First-principles data

(2×1)-reconstructed Si(100) surface with each dimer atom capped by a single H, band of the scissor of CH2 bonded to C and N (mixed with the antisymmetric deformation of CH3 bonded to C; 3 modes per cell) at the reacting site after the step Si-H* + Hf(NEt2)4 → Si-Hf(NEt2)3* + HNEt2, cell covering 1.2 square nanometres by r2SCAN+rVV10 (remark: the product may have lower forms) => lower end of the band's harmonic frequency range 1486 cm-1, highest harmonic frequency in the band 1503 cm-1
(101) surface of α-cristobalite SiO2 with 4.9 Q³ silanols/nm², band of the antisymmetric C-H stretch of CH3 bonded to Si (6 modes per cell) at the reacting site before the step O-SiMe3* + ZnEt2 → O-ZnEt* + SiMe3Et (earlier: SiMe3(NMe2) binds at O-H and loses NMe2 as HNMe2), cell covering 1.6 square nanometres by r2SCAN+rVV10 (remark: such values missed their lab check in r2SCAN+rVV10) => lower end of the band's harmonic frequency range 3089 cm-1, highest harmonic frequency in the band 3098 cm-1, harmonic frequency ω seen with the IR field perpendicular to the surface plane 3097 cm-1, ν̃_harm for in-plane polarised light 3091 cm-1
bare (110) facet of GaAs, band of the umbrella of CH3 bonded to Si (3 modes per cell) at the reacting site after the step SiMe3(NMe2) → SiMe3* + NMe2*, cell covering 1.4 square nanometres by r2SCAN+rVV10 (remark: the product may have lower forms) => lower end of the band's harmonic frequency range 1235 cm-1, highest harmonic frequency in the band 1260 cm-1, harmonic frequency ω seen with the IR field perpendicular to the surface plane 1248 cm-1, ν̃_harm for in-plane polarised light 1240 cm-1
bare iridium (111) substrate, band of the Ir-O stretch of O bonded to Ir and Mo (2 modes per cell) at the reacting site after the step MoO2Cl2 → MoO2Cl* + Cl*, cell covering 1.0 square nanometres by r2SCAN+rVV10 (remark: such values missed their lab check in r2SCAN+rVV10; the product may have lower forms) => lower end of the band's harmonic frequency range 358 cm-1, highest harmonic frequency in the band 391 cm-1
GaN(10-10) with NH2 and H coadsorbed one per site on all first-layer Ga and N atoms respectively, band of the rock of CH3 bonded to Si (mixed with the antisymmetric Si-C stretch of CH3 bonded to Si; the 2nd highest in wavenumber of 3 such; 2 modes per cell) at the reacting site after the step N-H* + SiMe3(NMe2) → N-SiMe3* + HNMe2, cell covering 1.0 square nanometres by r2SCAN+rVV10 (remark: the product may have lower forms) => lower end of the band's harmonic frequency range 747 cm-1, highest harmonic frequency in the band 758 cm-1
β-Si3N4(0001) surface terminated with 6.0 NH2 and 6.0 NH per nm², band of the symmetric N-H stretch of weakly hydrogen-bonded NH2 bonded to Hf and Si (2 modes per cell) at the reacting site after the step N-H* + N-Hf(NH2)3* → (N)2Hf(NH2)2* + NH3 (earlier: HfCl4 binds at N-H and loses Cl as HCl, then NH3 replaces the grafted group's Cl with NH2, releasing HCl (three times)), cell covering 1.5 square nanometres by r2SCAN+rVV10 (remark: such values missed their lab check in r2SCAN+rVV10; the product may have lower forms) => lower end of the band's harmonic frequency range 3415 cm-1, highest harmonic frequency in the band 3431 cm-1
bare Cu(111), band of the C-H stretch of CH3 bonded to N (mixed with the symmetric C-H stretch of CH3 bonded to Si; 2 modes per cell) at the reacting site after the step SiMe3(NMe2) → SiMe3* + NMe2*, 0.9 nm² cell by r2SCAN+rVV10 (remark: such values missed their lab check in r2SCAN+rVV10; the product may have lower forms) => lower end of the band's harmonic frequency range 2969 cm-1, highest harmonic frequency in the band 2974 cm-1
InGaZnO4 (amorphous, surface OH: 6.9 nm⁻²), band of the symmetric C-H stretch of CH3 bonded to C (2 modes per cell) at the reacting site before the step O-AlMe(OiPr)* + H2O → O-Al(OH)(OiPr)* + CH4 (earlier: AlMe2(OiPr) monomer binds at O-H and loses Me as CH4), cell covering 1.2 square nanometres by r2SCAN+rVV10 (remark: such values missed their lab check in r2SCAN+rVV10; one small patch, and a learned potential made the glass) => lower end of the band's harmonic frequency range 2997 cm-1, highest harmonic frequency in the band 3018 cm-1, harmonic frequency ω seen with the IR field perpendicular to the surface plane 3016 cm-1, ν̃_harm for in-plane polarised light 3003 cm-1
HfO2 (amorphous, surface OH: 6.7 nm⁻²), band of the symmetric Mo-O stretch of O bonded to Hf and Mo (mixed with the bend of OH bonded to two Hf; 2 modes per cell) at the reacting site after the step O-H* + MoO2Cl2 → O-MoO2Cl* + HCl, cell covering 1.2 square nanometres by r2SCAN+rVV10 (remark: such values missed their lab check in r2SCAN+rVV10; one small patch, and a learned potential made the glass; the product may have lower forms) => lower end of the band's harmonic frequency range 848 cm-1, highest harmonic frequency in the band 861 cm-1, harmonic frequency ω seen with the IR field perpendicular to the surface plane 860 cm-1, ν̃_harm for in-plane polarised light 855 cm-1